r2SCAN run on Na8Zr18N27 (P-3m1) finished: calculated density = 5.22 g/cm³, E_hull (compound itself excluded from the hull) = 40 meV atom⁻¹, atomization energy per atom = 6.10 eV per atom, density of states at the Fermi energy = 0.25 per eV per atom
r2SCAN+rVV10 run on Ca3MgCdSb2Te2 (R3m) finished: ΔH_f = -1.26 eV per atom
LDA against the same mixture relaxed again run on Y2Hf3Te2 (I4/mmm), compare: mixture finished: LDA energy relative to the mixture of competing phases = 49 meV atom⁻¹
r2SCAN run on Gd7Cu16ZnO32 (P2) (remark: the magnetic order is undecided) finished: largest atomic magnetic moment = 6.90 μ_B, saturation magnetic polarisation J_s = 1.06 T, absolute spin polarisation at the Fermi level = 100 %, FM stabilisation energy against the most favourable competing order = 0.0 meV per magnetic atom
r2SCAN run on Tb4Zr2N5 (C2/m) (remark: 4f moments left out) finished: magnetic moment per atom = 0.00 μB per atom
r2SCAN run on hexagonal close-packed nickel finished: B_0 = 214 GPa; vs expt.: Ni (fcc, Fm-3m): bulk modulus = 180 GPa (approximate value)
r2SCAN run on Sr8O7(O2) (Pmma) finished: shear modulus G = 54 GPa, E = 131 GPa
r2SCAN run on Ti2InN MAX phase, (20-21)-oriented surface finished: surface formation energy = 1.63 J m⁻²